Calculated properties

1. MgZn2S3, (010) film, about 12 Å thick ({110} on the underlying cubic axes), with Te for the outermost S: PBE0@PBE VBM depth below vacuum 5.40 eV